DFT results

| Compound | Space group | Case | Functional | Result | experiment |
|---|---|---|---|---|---|
| zirconium orthogermanate | I4_1/a | point defect Se_Ge, 1 in 4 | PBEsol | calculated largest eigenvalue gap in the neighborhood of the Fermi level 2.815 eV; calculated gap between the highest occupied and lowest unoccupied levels 2.815 eV | - |
| h-tungstic oxide | P6/mmm | - | mTASK | calculated largest eigenvalue gap in the neighborhood of the Fermi level 1.371 eV; calculated gap between the highest occupied and lowest unoccupied levels 1.371 eV | WO3 (hexagonal, P6/mmm): optical gap 3.17 eV (nanostructure, hydrothermal nanosheet film grown with 20% ethanol, UV-Vis Tauc plot) |
| Cu2ZnSiS3Se | Cm | point defect Co_Cu, 1 in 8 | M06-SX | calculated largest eigenvalue gap in the neighborhood of the Fermi level 2.038 eV; calculated gap between the highest occupied and lowest unoccupied levels 2.038 eV; net spin magnetisation per cell 2 μB; maximum spin magnetic moment on a single atom 1.880 μB | - |
| ScAlN2 | C2/m | Ge substituting for Al (site 3 of 3), 1 in 8 | HSE06 | calculated largest eigenvalue gap in the neighborhood of the Fermi level 1.834 eV; calculated gap between the highest occupied and lowest unoccupied levels 0.000 eV | - |